| Formula | Space group | Method | Ga-site bond length averaged over the 6 nearest neighbours [angstrom] |
|---|---|---|---|
| Ga1 N5 Sc4 | C2/m | DFT (PBEsol) | 2.194 |
| Ga2 Sb2 Se3 Te3 | C2/m | DFT (PBEsol) | 2.781 |
| Ga5 N6 Y1 | P2/m | DFT (PBEsol) | 2.153 |
| Ga4 Se3 Te3 | P2/m | PBE+D3(BJ) | 2.747 |
| monoclinic GaAlO3 | C2/m | DFT (PBEsol) | 2.001 |
| YGa2InN4 | P2/m | DFT (PBEsol) | 2.178 |
| Al3 Ga1 N6 Sc2 | C2/m | DFT (PBE) | 2.112 |
| Ga1 In3 N8 Sc4 | Pm | DFT (r2SCAN) | 2.213 |
| Al2 Ga1 N4 Y1 | P2/m | DFT (PBEsol) | 2.208 |
| Al2 Ga3 N6 Y1 | Cm | DFT (PBE) | 2.386 |
| Ga1 In2 N5 Sc2 | Cm | DFT (PBEsol) | 2.190 |
| GaInAl2N4 | P2/m | DFT (PBEsol) | 2.167 |
| Cu3 Ga1 In2 O6 | C2/m | DFT (PBEsol) | 2.027 |
| Ga1 N4 Sc3 | C2/m | DFT (r2SCAN) | 2.201 |
| Ga1 In1 N4 Sc2 | P2/m | DFT (PBE) | 2.235 |
| GaSc4InN6 | C2/m | DFT (PBEsol) | 2.197 |
| Y3Sc2Ga3N8 | Cm | DFT (r2SCAN) | 2.345 |
| Ga1 O7 Sc1 Si2 | C2 | DFT (PBEsol) | 2.005 |
| Ga1 In1 N2 | Cm | DFT (PBEsol) | 2.184 |
| Ga1 Sb3 Se3 Te3 | Cm | PBE+D3(BJ) | 2.875 |
| GaAuS3 | C2/c | DFT (PBE) | 2.607 |
| YSc2Ga3N6 | C2/m | DFT (PBEsol) | 2.245 |
| Ga1 N5 Sc3 Y1 | Cm | DFT (PBEsol) | 2.250 |